Computed values

Compound, Space group, Case, Theory, Remark, Result
C3H5Br5NNb, No. 33, -, DFT-LDA, doubtful, reciprocal of the direction-averaged inverse hole effective mass 4.572 m_0
neptunium disilicide, No. 15, -, HSE06 hybrid DFT, -, density of states within about 0.4 eV of the Fermi energy 0.492 states/eV per atom; highest spin magnetic moment among all atomic sites 3.537 μB
cesium silver bismuth bromide, No. 225, -, r2SCAN+D3(BJ), -, conduction-band effective mass 0.29 m_0
MgK2IBr3, No. 71, at p = 1.5 GPa, DFT (PBEsol), -, calculated band-gap energy 3.63 eV
Pd2GdSi2, No. 139, -1.5% [001] uniaxial strain, r2SCAN meta-GGA, -, density of states within about 0.2 eV of the Fermi energy 0.450 states/eV per atom; spin polarization near the Fermi level -10.05 %; highest spin magnetic moment among all atomic sites 6.821 μB; strain energy Es 1.507 meV atom⁻¹; tension-positive uniaxial stress -1.789 GPa
Pb2Mg2SSe3, P4mm, at 3 GPa, DFT (PBEsol), -, calculated lowest direct band-gap energy E_dir 0.810 eV
GaNiRhMn, No. 47, -, DFT (PBEsol), -, orbital magnetic moment μL of the most magnetic species 0.017 μB; modulus of rigidity (Hill average) 77.48 GPa; E_Hill 204.8 GPa; νH 0.322; longitudinal wave speed cL in a polycrystal 5.609 km/s; isotropic aggregate VS 2.875 km/s
SbTaO4, No. 36, -, SevenNet-l3i5 (machine-learned potential), doubtful, E_form -2.18 eV/atom
Bi2O3, P-421c, "+1% biaxial strain in the (001) plane, other dimensions held", r2SCAN meta-GGA, -, mean nearest-neighbor separation 2.122 Å; smallest first-neighbour distance of oxygen 2.119 Å; longest O bond length in the first coordination shell 2.368 Å
HfTi4C5, R-3m, -3% uniaxial strain along [11-20], r2SCAN meta-GGA, -, density of states within about 0.2 eV of the Fermi energy 0.129 states/eV per atom; strain energy Es 14.88 meV atom⁻¹; tension-positive uniaxial stress -14.70 GPa
Pb2In4AgLiSr2, No. 38, -, r2SCAN meta-GGA, -, density of states within about 0.2 eV of the Fermi energy 0.176 states/eV per atom
strontium metatantalate, No. 123, -, DFT (PBEsol), doubtful, reciprocal of the direction-averaged inverse hole effective mass 1.408 m_0
Ni3In2Sn3, R-3m, -, r2SCAN+rVV10, -, E_form 0.28 eV/atom
In4AuPdSr2, No. 38, -, HSE06 hybrid DFT, -, density of states within about 0.2 eV of the Fermi energy 0.341 states/eV per atom
C6H9N5Pd, No. 2, at p = 2 GPa, r2SCAN+D3(BJ), "doubtful: the k-points may have missed a band edge, or a crossing of bands", conduction-band effective mass 5.01 m_0
ZrY2O2, No. 139, -, DFT-LDA, -, calculated band-gap energy 0.00 eV